Calculated properties

HSE predicts that Ca on Ga's site next to In on Ga's site in beta-Ga2O3 [C2/m] (charge +1, spin 1, on the Ga site with 6 O at a mean 2.00 Å and the Ga site with 6 O at a mean 2.00 Å, about C1 symmetry, nucleus: Ga with 4 O at 1.80 to 1.91 Å, 1.91 Å from the atom with the most spin) has an e²qQ/h for ⁶⁹Ga of 35.4 MHz, a nuclear quadrupole coupling asymmetry η of 0.32, a spin density integrated over the atom's Voronoi cell of -0.005 electrons, a site-projected net spin of s character (PAW sphere) of -0.004 electrons, a p contribution to the site's PAW-sphere spin magnetisation of -0.009 electrons and an integrated d spin density inside the atomic PAW sphere of 0.005 electrons.
r2SCAN on HSE06 geometries gives a Cd atom occupying a Ga lattice site adjacent to a Cd atom occupying a Ga lattice site in GaN (gallium nitride) (charge -1, spin 1/2, about Cs symmetry, nucleus: Ga with 4 N at 1.90 to 1.96 Å, 3.09 Å from the atom with the most spin) an e²qQ/h for ⁶⁹Ga of -9.80 MHz and a spin density integrated over the atom's Voronoi cell of -0.003 electrons.
PBEsol on HSE06 geometries predicts that a Ga atom occupying a Si lattice site adjacent to a Ge atom occupying a Si lattice site in α-quartz silica (charge 0, spin 1/2, about C1 symmetry, nucleus: Ga with 4 O at 1.75 to 2.01 Å, part of the defect, 2.01 Å from the atom with the most spin) (remark: HSE06, which gave the structure, may spread the hole too far) has an e²qQ/h for ⁶⁹Ga of 56.7 MHz and a spin density integrated over the atom's Voronoi cell of -0.008 electrons.